Computed values

Formula; System; Functional; Remark; Initial-state chemical shift of the Ga 1s binding energy from its mean in the defect-free film [eV]; Change in the atom's initial-state Ga 1s binding energy on introducing the defect [eV]
amorphous gallium-zinc oxide (2:1 Ga:Zn); "Ga atom (bonded to 4 O; 2.30 Å from the defect) at interstitial H (charge +1; as a hydroxyl; nearest metals Ga at 2.3 Å, Ga at 2.6 Å, Ga at 2.7 Å, Ga at 3.1 Å and Ga at 3.3 Å)"; r2SCAN; "not checked against measurements; a learned potential made the glass; includes a lasting rearrangement of the glass; without the cell's charged background, about 0.2 eV higher per unit of positive charge; with the core hole its sign may differ"; 0.47; 0.34